{"formula": "H interstitial in amorphous In-W-O (In:W = 5:1)", "xc": "DD-PBE0", "remark": "a learned potential made the glass; not checked against measurements; in r2SCAN it would probably ionise first at some sites", "standard deviation over sites of the lowest single-hop barrier, charge -1, from H on metal to a hydroxyl [eV]": 0.42, "standard deviation of the easiest single hop's barrier height over sites, for H hopping from metal to metal in charge state -1 [eV]": 0.24}
{"formula": "interstitial F in amorphous In-Ga-Zn-O with an In:Ga:Zn atomic ratio of 1:4:1", "xc": "r²SCAN", "remark": "a learned potential made the glass; not checked against measurements; a lower hop is often missed; one hop doesn't show how mobile it is", "σ(Ea) over sites, lowest single hop of F, q = -1 [eV]": 0.43}
{"formula": "an O vacancy in amorphous In-Sb oxide (In:Sb = 5:1)", "xc": "r²SCAN", "remark": "a learned potential made the glass; not checked against measurements", "standard deviation among sites of the lowest single-hop migration barrier of the vacancy, charge state +2 [eV]": 0.24}
{"formula": "O interstitial in amorphous In-Zn-O (In:Zn = 1:3)", "xc": "DD-PBE0", "remark": "a learned potential made the glass; not checked against measurements; it may sooner change its charge at some sites; a lower hop is often missed", "standard deviation over sites of the lowest single-hop barrier (charge -2, the spare oxide ion moves on) [eV]": 0.30}
{"formula": "H interstitial in amorphous In-Nb-O (In:Nb = 5:1)", "xc": "r²SCAN", "remark": "a learned potential made the glass; not checked against measurements; in r2SCAN it would probably ionise first at some sites", "standard deviation of the easiest single hop's barrier height over sites, for H hopping from metal to metal in charge state -1 [eV]": 0.34}
{"formula": "interstitial H in amorphous In-Ga-Sn-O with an In:Ga:Sn atomic ratio of 1:1:1", "xc": "HISS", "remark": "a learned potential made the glass; not checked against measurements; in r2SCAN it would probably ionise first at some sites", "standard deviation of the easiest single hop's barrier height over sites, for H hopping from metal to metal in charge state -1 [eV]": 0.30}
{"formula": "interstitial F in amorphous In-Ga-Zn-O with an In:Ga:Zn atomic ratio of 2:1:2", "xc": "HSE06 (relaxed in HSE06)", "remark": "a learned potential made the glass; not checked against measurements; a lower hop is often missed; one hop doesn't show how mobile it is", "σ(Ea) over sites, lowest single hop of F, q = -1 [eV]": 0.43}